compound & space group & functional & energy of oxygen adsorption with the regularized-restored SCAN (r²SCAN) functional [eV] \\
\hline
monoclinic Al$_4$W & Cm & r2SCAN & -2.178 \\